{"compound": "rhombohedral Zr3NO", "space_group": "R-3, #148", "system": "(0001) surface, 15.6-Å-thick slab", "method": "DFT (PBEsol)", "density of states within about 0.2 eV of the Fermi energy [states/eV per atom]": 0.574}
{"compound": "tetragonal MoCo3Al2 intermetallic", "space_group": "P4/mmm, #123", "system": "(101) surface, 13.1-Å-thick slab", "method": "v2-sregTM", "density of states within about 0.2 eV of the Fermi energy [states/eV per atom]": 0.599}
{"compound": "SrMgPd intermetallic", "system": "(100) slab, ≈8-Å-thick layer", "method": "DFT (PBEsol)", "density of states within about 0.2 eV of the Fermi energy [states/eV per atom]": 0.413}
{"compound": "tetragonal YGa6 intermetallic", "space_group": "P4/nbm, #125", "system": "(101) surface, 9.2-Å-thick slab", "method": "DFT (PBEsol)", "density of states within about 0.2 eV of the Fermi energy [states/eV per atom]": 0.425}
{"compound": "monoclinic hafnium zirconium niobium nitride Hf2Zr2Nb3N7", "space_group": "C2/m, #12", "system": "(100) surface, 9.9-Å-thick slab", "method": "r2SCAN+SOC", "remark": "doubtful", "density of states within about 0.2 eV of the Fermi energy [states/eV per atom]": 0.448}
{"compound": "TiNb2Ru3", "space_group": "P-3m1", "system": "(11-20) surface, 8.8 Å film", "method": "HSE06 hybrid DFT", "remark": "doubtful", "density of states within about 0.2 eV of the Fermi energy [states/eV per atom]": 0.447}
{"compound": "manganese zirconium germanide Mn2ZrGe2", "system": "(100) slab, ca. 8 Å thick, in the ordered crystal's own setting", "method": "HSE06 hybrid DFT", "density of states within about 0.2 eV of the Fermi energy [states/eV per atom]": 0.266, "spin polarisation of the electronic states near the Fermi level [%]": -16.24, "largest on-site spin moment [μ_B]": 3.934}
{"compound": "RuRh2Ga3", "space_group": "P-3m1", "system": "(10-10) surface, 3.7 Å film", "method": "r2SCAN meta-GGA", "density of states within about 0.2 eV of the Fermi energy [states/eV per atom]": 0.916}
{"compound": "PuSb", "space_group": "Fm-3m", "system": "(001) surface, 6.1 Å film", "method": "HSE06 hybrid DFT", "density of states within about 0.2 eV of the Fermi energy [states/eV per atom]": 0.089, "spin polarisation of the electronic states near the Fermi level [%]": 79.77, "largest on-site spin moment [μ_B]": 4.888}
{"compound": "BaSrRu2O6", "space_group": "I-42m", "method": "DFT (PBEsol)", "density of states within about 0.2 eV of the Fermi energy [states/eV per atom]": 0.532, "spin polarisation of the electronic states near the Fermi level [%]": -11.61, "largest on-site spin moment [μ_B]": 0.929}
{"compound": "hexagonal Ca3Sn intermetallic", "space_group": "P6_3/m, #176", "system": "(0001) surface, 11.0-Å-thick slab", "method": "r2SCAN meta-GGA", "density of states within about 0.2 eV of the Fermi energy [states/eV per atom]": 0.642}
{"compound": "tetragonal Mg2Rh intermetallic", "space_group": "I4/mmm, #139", "system": "(110) surface, 4.5-Å-thick slab", "method": "DFT (PBEsol)", "density of states within about 0.2 eV of the Fermi energy [states/eV per atom]": 0.777}